Computed values

EuPtBi [P63/mmc] | r2SCAN meta-GGA | density 11.60 g/cm³ | energy above competing phases 72 meV/atom | cohesive energy 4.23 eV/atom | states at Fermi level 0.85 per eV per atom
CoTlCl$_3$ [Pm$\bar{3}$m] | r²SCAN+U | largest atomic moment 2.64 μB | magnetisation 0.00 T | lead of parallel spins over the best other order -71 meV per magnetic atom
NaPO$_3$NH$_3$ [P6$_3$] | r2SCAN meta-GGA | formation energy -1.5 eV per atom
K4PtSe5 [Pmm2] | r²SCAN+rVV10 | density 4.52 g/cm³ | energy above competing phases 31 meV/atom | cohesive energy 3.31 eV/atom
TaFeO$_4$ [I4$_1$md] | r²SCAN+U with spin-orbit coupling | canting angle 0.00 ° | weak moment per magnetic atom 0.000 μB
Pa$_2$SiSe [R$\bar{3}$m] | r2SCAN meta-GGA | formation energy -0.9 eV per atom
matlockite-type BiOI | DFT (PBEsol) | change of the gap with temperature near 300 K at a fixed lattice -0.490 meV/K | electronic permittivity in PBEsol 7.6 | static permittivity in PBEsol 38.3 | mean energy of the polar phonons in PBEsol 27 meV
Na2RuF6 [P-31m] | r2SCAN meta-GGA | density 3.68 g/cm³ | energy above competing phases 20 meV/atom | cohesive energy 4.03 eV/atom